DFT results

revPBE run on Fe₆CoNi (Amm2, No. 38), +1% isotropic strain within the (001) plane finished: average DOS within approximately ±0.2 eV of the Fermi level = 0.925 states/eV per atom, spin polarisation of the electronic states near the Fermi level = -41.59 %, largest local spin magnetic moment μ_spin = 2.607 μB
PBE run on Mg₂HgSn₂S₅ (I4/mmm, No. 139) (remark: doubtful) finished: average DOS within approximately ±0.2 eV of the Fermi level = 0.184 states/eV per atom